Calculated properties

S₃Sn₂TaTe₃ in No. 8 | HSE06+D3(BJ) | electronic density of states near the Fermi level (within about 0.4 eV) 0.270 states/eV per atom